DFT results

formula & symmetry & system & theory & remark & result \\
\hline
MoNi3 & P63/mmc & - & HSEsol & - & DOS within ~0.4 eV of E$_{F}$ 0.702 states/eV per atom \\
Ti$_{2}$OsRu$_{3}$Si$_{2}$ & Pn$\bar{3}$m & - & MS-PBEl & doubtful: the gap is so narrow that the bands may be inverted & hole effective mass (harmonic mean over directions) 0.238 m_0 \\
TiSe2 & Fd-3m & (001) surface, 10.0 Å film & r²SCAN & - & CBM depth below vacuum 5.6 eV \\
HfNiGe(100) slab & Pnma & 9.7 Å thin film & SG4 & - & DOS within ~0.2 eV of E$_{F}$ 0.567 states/eV per atom \\
Sc$_{3}$ZrCo$_{8}$ & R3m & neutral v$_{\mathrm{Co}}$ defect (site 2 of 4), pure-element reservoirs, 36-atom supercell & r²SCAN & - & ΔE$_{f}$ 1.9 eV \\
Y4AgAl3 & P4/mmm & (110) surface, 10.0 Å film & PET-MAD-S 1.6 (machine-learned potential) & - & surface energy γ 1.2 J m-2 \\
ZrVTe$_{4}$ & - & Br$_{\mathrm{Te}}$ defect (next to 1 V and 2 Zr) in a sheet, on 1 of 24 sublattice sites & r²SCAN & - & DOS within ~0.4 eV of E$_{F}$ 0.446 states/eV per atom; spin polarisation near the Fermi level 58.25 %; largest local spin magnetic moment μ$_{spin}$ 2.024 μB \\
niobium tetratelluride(100) slab & P4/mcc & 19.5 Å thin film & HISS+SOC & - & surface energy γ 0.1 J m-2 \\